Calculated properties

Q: What does PBE give for Nb3Ta3Co2S12 (No. 150)?
A: The calculated energy band gap is 0.00 eV.

Q: What does LDA give for CoAl (R-3m) (remark: doubtful)?
A: The density of states N(E) averaged over approximately EF ± 0.4 eV is 0.412 states/eV per atom.